Computed values

| Compound | Case | Functional | Remark | Initial-state Zn 1s binding-energy shift (relative to its element's mean in the defect-free film) [eV] | Initial-state Zn 1s binding-energy shift (relative to the same atom without the defect) [eV] |
|---|---|---|---|---|---|
| amorphous InGaZnO4 | Zn atom (neighbours O at 1.90, 1.96 and 1.98 Å; nearest metal Zn at 3.14 Å; 2.8 Å from the defect) at interstitial H (charge +1; as a hydroxyl; nearest metals Zn at 2.3 Å, Ga at 2.4 Å, Zn at 2.8 Å, In at 3.0 Å and Ga at 3.1 Å) | r²SCAN | not checked against measurements; a learned potential made the glass; the structure isn't a minimum in HSE06; includes a lasting rearrangement of the glass; without the cell's charged background, about 0.2 eV higher per unit of positive charge; with the core hole its sign may differ | 0.45 | 0.42 |